compound & case & theory & remark & ¹¹⁵In nuclear quadrupole coupling constant (C_Q) [MHz] & η (EFG) \\
\hline
InGaZnO$_4$ in the amorphous phase & In atom (neighbours O at 2.05, 2.11, 2.22, 2.25, 2.27 and 2.61 Å; nearest metal Zn at 3.04 Å; 2.66 Å from the defect) at interstitial H (charge +1; as a hydroxyl; nearest metals Ga at 2.4 Å, In at 2.5 Å, In at 2.7 Å, In at 2.9 Å and In at 3.0 Å) & r2SCAN meta-GGA & such values missed their lab check, which had only other elements; a learned potential made the glass & -338 & 0.13 \\